Simulation summary

crystal & symmetry & case & functional & remark & result \\
\hline
ordered Ga$_{0.125}$Al$_{0.875}$N & Cm & Vac$_\text{Al}$, Wyckoff position 4b at (0.33, 0.25, 0.17) & HSE06 & - & 300 K emission peak width (FWHM) for capture of a CBM electron by the -2 charge state 0.61 eV \\
LaNi$_{3}$Al$_{9}$ (01-12) & R32 & outermost layer LaAl, subsurface Al, Al and Ni$_{2}$Al & r²SCAN & - & work function Φ 3.27 eV \\
ZrGeTeSe$_{3}$ & Cmc2$_{1}$ & - & r²SCAN+rVV10 & - & energy of exfoliation 18.0 meV/Å^2; energy per atom required to isolate a layer from the bulk 60 meV atom⁻¹; single-layer ionisation potential 5.36 eV \\
Ta2VSe6 & C2/m & - & HSE06 & - & computed monolayer bandgap E$_{g}$ 0.64 eV \\
Zn$_{0.743}$Hg$_{0.257}$Te & F-43m & random solid solution & r²SCAN+rVV10 & - & cell volume per atom 29.7 Å3/atom \\
WO$_{3}$ (11-26) & R-3c & outermost layer a half layer of O, subsurface a half layer of W, a half layer of O and O, from the bulk band edges & r²SCAN & - & ionisation energy 8.42 eV \\
FeAlO(PO4) & P21/c & (010) surface, ending in O over AlO2 & r²SCAN+U & - & γ$_{surf}$ 1.35 J m-2 \\
β-Si3N4 & P63/m & C on Si's site next to Mg on Si's site & r²SCAN & - & association energy (positive means attraction) for C$_\text{Si}^{×}$ + Mg$_\text{Si}^{×}$ ⇌ (C$_\text{Si}$–Mg$_\text{Si}$)$^{×}$ 2.11 eV; association energy (positive means attraction) for C$_\text{Si}^{×}$ + Mg$_\text{Si}$′ ⇌ (C$_\text{Si}$–Mg$_\text{Si}$)′ 1.26 eV; association energy (positive means attraction) for C$_\text{Si}^{×}$ + Mg$_\text{Si}$′′ ⇌ (C$_\text{Si}$–Mg$_\text{Si}$)′′ 0.51 eV \\
HfZrO4 & Pc & W on Hf's site next to Y on Zr's site, an ordered alloy & r²SCAN & some electrons of W_Hf–Y_Zr(-5) may be the host's own; some electrons of W_Hf–Y_Zr(-7) may be the host's own; W_Hf–Y_Zr(-7) may not be converged & (5-/7-) thermodynamic transition level above the valence band edge 4.71 eV \\
Sr$_{3}$MnN$_{4}$ (010) & P1 & outermost layer Sr, subsurface Sr and SrN$_{3}$ & r²SCAN & - & work function Φ 2.31 eV \\
Si & - & Au$_\text{Si}$–B$_\text{Si}$ & HSE06 & - & association energy (positive means attraction) for p-type limit, E$_{F}$ = E$_{v}$ 0.56 eV; association energy (positive means attraction) for E$_{F}$ = E$_{v}$ + E$_{g}$/2 -0.07 eV; association energy (positive means attraction) for n-type limit, E$_{F}$ = E$_{c}$ -0.52 eV; association energy (positive means attraction) for neutral defects 0.49 eV \\
Sr$_{2}$TbAlSe$_{5}$ & Cmc2$_{1}$ & Vac$_\text{Tb}$, growth conditions giving the lowest defect formation energy & r²SCAN+rVV10 with HSE06 band edges & further charges may be stable & charge-state +3 formation energy (E$_{F}$ at the VB maximum) 0.98 eV; charge-state +2 formation energy (E$_{F}$ at the VB maximum) 1.21 eV; charge-state +1 formation energy (E$_{F}$ at the VB maximum) 1.43 eV; charge-state -1 formation energy (E$_{F}$ at the VB maximum) 3.32 eV; charge-state -2 formation energy (E$_{F}$ at the VB maximum) 4.25 eV; charge-state -3 formation energy (E$_{F}$ at the VB maximum) 5.73 eV \\
Ba$_{2}$P & P-3m1 & - & r²SCAN+rVV10 & - & cell volume per atom 50.1 Å3/atom \\
Si$_{2}$N$_{2}$O & Cmc2$_{1}$ & P$_\text{i}$ diffusion, orthorhombic, q = +1 & r²SCAN & - & E$_{m}$ along [0 0 1] 0.94 eV; upper-bound estimate of the (1 0 0) in-plane migration energy barrier 2.90 eV \\
beta-FeSi$_{2}$ & - & neutral Vac$_\text{Si}$, Wyckoff site 16g, x = 0.13, y = 0.23, z = 0.45, silicon-rich environment & r²SCAN & - & E$_{form}$ 3.13 eV \\
β-MoSi$_{2}$ (10-10) & - & outermost layer a half layer of Mo, subsurface 2 Si, from the bulk band edges & HSE06 & - & ionisation energy 3.78 eV \\
TmNi4In & F-43m & (111) surface, terminated by half a plane of In over 3 Ni & r²SCAN & - & work function Φ 4.31 eV \\
alpha-Al$_{2}$O$_{3}$ & - & C$_\text{Al}$–Zr$_\text{Al}$ & r²SCAN & C_Al–Zr_Al(-3) has rearranged away from the named sites; the host may rearrange around C_Al–Zr_Al(-3); C_Al–Zr_Al(-4) has rearranged away from the named sites; the host may rearrange around C_Al–Zr_Al(-4) & (3-/4-) thermodynamic transition level above the valence band edge 5.38 eV \\
Zr$_{5}$Ga$_{2}$C$_{3}$ (10-11) & R-3m & outermost layer Ga, subsurface Zr, Zr, C, C and Zr & r²SCAN & - & work function Φ 3.38 eV \\
α-quartz SiO$_{2}$ & - & C$_\text{O}$–Na$_\text{i}$ & PBE0 & C_O–Na_i(+2) may not be converged & association energy (positive means attraction) for C$_\text{O}^{•}$ + Na$_\text{i}^{•}$ ⇌ (C$_\text{O}$–Na$_\text{i}$)$^{••}$ -0.27 eV \\
RbV$_{3}$O$_{8}$ (011) & P2$_{1}$/m & outermost layer O, subsurface O and O, from the bulk band edges & HSE06 & - & electron affinity χ 4.97 eV \\
Pr(HPO$_{3}$)(H$_{2}$PO$_{2}$)·2H$_{2}$O (010) & P2$_{1}$2$_{1}$2$_{1}$ & outermost layer HO, subsurface H & r²SCAN+rVV10 & - & perpendicular relaxation of the outermost hydrogen atoms away from the slab's central plane -0.46 Å; perpendicular relaxation of the outermost oxygen atoms away from the slab's central plane -0.17 Å \\
C15 CaPd2 & Fd-3m & (100) surface, ending in half a plane of Pd over Ca & r²SCAN & - & work function Φ 3.52 eV \\
MgO & - & vacancy-assisted diffusion of substitutional N on O sites, q = -1 & r²SCAN & this method missed its lab check & migration energy E$_{m}$ for 3D transport 5.23 eV \\
ordered Ga$_{0.75}$Al$_{0.25}$Sb & P-43m & Sb$_\text{i}$, growth conditions giving the lowest defect formation energy & r²SCAN+rVV10 with HSE06 band edges & - & charge-state -3 formation energy (E$_{F}$ at the VB maximum) 6.29 eV \\
InP & - & vacancy-assisted diffusion of substitutional As on P sites, q = -1 & r²SCAN & - & migration barrier for 3D percolation 2.15 eV; energy of the highest saddle point for an impurity jump 1.95 eV \\
4H-SiC & - & Al$_\text{Si}$–C$_\text{i}$ & r²SCAN & - & metastable (3+/2+) thermodynamic transition level above the valence band edge -0.06 eV \\
3R-AgGaO$_{2}$ & - & O$_\text{i}$ & r²SCAN with HSE06 band edges & - & acceptor ionization energy (0/1-) 1.88 eV; (0/1-) thermodynamic transition level below the conduction band edge 0.14 eV \\
Ti$_{3}$AlC$_{4}$ & Pm-3m & dilute Sb impurity & r²SCAN & it replaces Al; with a chemical potential of -0.39 eV for the replaced atom & solution energy relative to the elemental solute 1.85 eV \\
InAlO3 & P63/mmc & (10-11) surface, ending in half a plane of In over 2 O, from the bulk band edges & HSE06 & - & electron affinity χ 2.42 eV \\
Cu$_{2}$GeTe$_{2.267}$Se$_{0.733}$ & Imm2 & random solid solution & r²SCAN+rVV10 & - & mean nearest-neighbour Cu–Te distance 2.54 Å; mean nearest-neighbour Cu–Se distance 2.40 Å; mean nearest-neighbour Ge–Te distance 2.64 Å; mean nearest-neighbour Ge–Se distance 2.47 Å \\
GdScO$_{3}$ (001) & Pnma & outermost layer 2 O, subsurface O, from the bulk band edges & r²SCAN & - & ionisation energy 6.01 eV \\